DFT results

| crystal | symmetry | case | method | result |
|---|---|---|---|---|
| Cs2ZrBr5I | I4mm | - | PET-MAD-S 1.6 (machine-learned potential) | lowest ω_opt(Γ) (< 0 if imaginary) 13.26 cm-1 |
| TiTa5 | C2/m | - | r2SCAN | lowest ω_opt(Γ) (< 0 if imaginary) 76.14 cm-1 |
| Hf2SnS4TeSe | Cm | +2.25% shear strain between [100] and [010] | r²SCAN+D3(BJ) | lowest ω_opt(Γ) (< 0 if imaginary) 45.51 cm-1 |
| ilmenite-type MnNiO3 | R-3 | - | CHGNet 0.3.0 (machine-learned potential) | lowest ω_opt(Γ) (< 0 if imaginary) 140.8 cm-1 |
| Rb2CaThO4 | P2/m | - | PBEsol | lowest ω_opt(Γ) (< 0 if imaginary) 52.22 cm-1; relative permittivity ε_r (electronic contribution, averaged over directions) 3.617; n_avg (long-wavelength limit, mean over directions) 1.902 |
| MgAg2Sn | P4/mmm | - | PBEsol | lowest ω_opt(Γ) (< 0 if imaginary) 76.19 cm-1; phonon contribution to the basal-plane electrical resistivity at 300 K 7.291 uOhm cm; ρ_ph(300 K) along c 6.302 uOhm cm; dimensionless electron–phonon coupling λ_el-ph 0.360; mean free path of electrons at 300 K 15.31 nm |
| BeAg2GeTe3Se | P1 | - | r2SCAN | lowest ω_opt(Γ) (< 0 if imaginary) 28.97 cm-1 |
| CaPdF6 | Fm-3m | +2% biaxial strain in the (111) plane | PBEsol | lowest ω_opt(Γ) (< 0 if imaginary) -44.70 cm-1; relative permittivity ε_r (electronic contribution, averaged over directions) 2.353; n_avg (long-wavelength limit, mean over directions) 1.534; birefringence n_∥ − n_⊥ relative to the optic axis -0.009 |